First-principles data

With PET-OMat-S+D3(BJ) (machine-learned potential), we obtain for Ga2In3P5 in C2 a wavenumber of the lowest-lying optical phonon at the Brillouin zone centre (negative if imaginary) of 79.42 cm^-1.

Calculations on NiFeCo2 in Pmm2 with DFT (PBEsol) yield a mass per unit volume of 9.160 g/cm³, a mean nearest-neighbour (NN) spacing of 2.453 angstrom, a mean nearest-neighbour (NN) distance of nickel for a coordination number of 12 of 2.460 angstrom and a mean nearest-neighbour (NN) distance of iron for a coordination number of 12 of 2.462 angstrom.

With DFT (PBEsol), we obtain for a neutral Mo-on-Al antisite (MoAl) in AlMo2W in P4_2/mmc (supercell of 32 atoms) an electronic density of states near the Fermi level (within about 0.4 eV) of 0.510 states/eV per atom.

With BEEF-vdW, we obtain for Hg substituting for Ga (site 2 of 4) in Ga2SeS in P-6m2 (1 in 24) (remark: doubtful) a total magnetization of the cell of 0.123 Bohr magnetons and a highest spin magnetic moment among all atomic sites of 0.013 Bohr magnetons.